{"compound": "orthorhombic Ca2In3Sn", "space_group": "Pmm2", "method": "DFT (r2SCAN)", "bulk modulus [GPa]": 42}